First-principles data

Q: What does rev-vdW-DF2 give for SnGeBi2Te5 (R3m, No. 160) (ε_biax = +1.2% in the (0001) plane)?
A: The lattice parameter a is 4.404 Å, the lattice parameter c is 53.86 Å, the density is 6.869 g/cc, the mean distance to the closest neighbouring atom is 3.042 Å, the shortest bond length from Te to its first coordination sphere is 2.897 Å and the longest Te bond length in the first coordination shell is 3.306 Å.

Task: estimate the PBEsol result for NbSiC2 (P3m1, No. 156) (-2% [11-20] uniaxial strain).
Answer: lattice parameter a 3.197 Å, lattice parameter c 21.86 Å, density 5.038 g/cc, mean distance to the closest neighbouring atom 1.958 Å, shortest bond length from C to its first coordination sphere 1.890 Å and longest C bond length in the first coordination shell 2.163 Å

Task: estimate the LDA result for Na3AsS4 (P-421c, No. 114) (at 3 GPa).
Answer: lattice parameter a 6.673 Å, lattice parameter c 6.718 Å, density 3.021 g/cc and mean distance to the closest neighbouring atom 2.388 Å

Q: What does PBE give for the iron niobium silicide Fe4Nb4Si7 (I4/mmm, No. 139)?
A: The lattice parameter a is 12.63 Å and the lattice parameter c is 4.986 Å.
In the lab, it shows a = 12.652, c = 4.981 Å (Zr4Co4Ge7 type).

Task: estimate the PBE result for PbSiC2 (R3m) (-1% biaxial strain in the (0001) plane).
Answer: lattice parameter a 3.384 Å, lattice parameter c 17.09 Å, density 7.617 g/cc, mean distance to the closest neighbouring atom 1.975 Å, shortest bond length from Si to its first coordination sphere 1.841 Å and longest Si bond length in the first coordination shell 2.029 Å

Task: estimate the PBE result for the hafnium titanium vanadium oxide HfTiV2O8 (Cmm2, No. 35).
Answer: lattice parameter a 6.526 Å, lattice constant b 6.651 Å, lattice parameter c 6.045 Å, density 5.775 g/cc and mean distance to the closest neighbouring atom 1.897 Å

Task: estimate the PBEsol result for GeSb2Se4 (I-4m2, No. 119) (at 0.5 GPa).
Answer: lattice parameter a 5.634 Å, lattice parameter c 11.10 Å, density 5.957 g/cc, mean distance to the closest neighbouring atom 2.782 Å, shortest bond length from Ge to its first coordination sphere 2.734 Å and longest Ge bond length in the first coordination shell 2.817 Å

Task: estimate the PBE result for rutile MgF2 (P42/mnm, No. 136) (+1.6% [110] uniaxial strain).
Answer: lattice parameter a 4.722 Å, lattice parameter c 3.070 Å, density 3.023 g/cc, mean distance to the closest neighbouring atom 2.016 Å, shortest bond length from Mg to its first coordination sphere 2.011 Å and longest Mg bond length in the first coordination shell 2.043 Å
Experiment gives unstrained MgF2 (sellaite, P42/mnm) a density of 3.17 g/cm³. Experiment gives unstrained MgF2 (tetragonal, P42/mnm) a = 4.623, c = 3.052 Å (298 K).